Simulation summary

[WC] zirconium diboride, (112̄0) slab, approx. thickness 9 Å, Hf instead of the outermost Zr: density of states within about 0.2 eV of the Fermi level = 0.467 states/eV per atom
[GGA-PBE] CoPtPdNi intermetallic (P4mm, no. 99), (110) facet, 7.5 Å thick: density of states within about 0.2 eV of the Fermi level = 1.317 states/eV per atom, spin polarisation near the Fermi level = -63.47 %, largest spin moment on one atom = 2.068 μB
[PBE+D3(BJ)] NbWS4 (Pmma), sheet, 1 layer: density of states within about 0.2 eV of the Fermi level = 0.457 states/eV per atom
[r2SCAN meta-GGA] tellurium (Pm3̄m, no. 221), (001) facet, 12.8 Å thick: density of states within about 0.2 eV of the Fermi level = 0.523 states/eV per atom
[r2SCAN meta-GGA] ordered PtGe₀.₅Si₀.₅ (P2₁/m, no. 11), (010) facet, 5.5 Å thick: density of states within about 0.2 eV of the Fermi level = 0.436 states/eV per atom
[GGA-PBE] B2 YCu, (110) facet, 9.8 Å thick: density of states within about 0.2 eV of the Fermi level = 0.852 states/eV per atom
[DFT-LDA] β-Nb2N (P-31m), (11-20) surface, 7.8 Å film: density of states within about 0.2 eV of the Fermi level = 0.664 states/eV per atom
[GGA-PBE] titanium ruthenium germanide (TiRuGe) (P4/nmm, no. 129): density of states within about 0.2 eV of the Fermi level = 0.447 states/eV per atom